titanium silver boride TiAgB in Cmcm, +2.4% (100) biaxial strain; TM; cell volume per atom 12.7 Å^3/atom
tantalum germanide TaGe in I41md; HSE06; cell volume per atom 17.7 Å^3/atom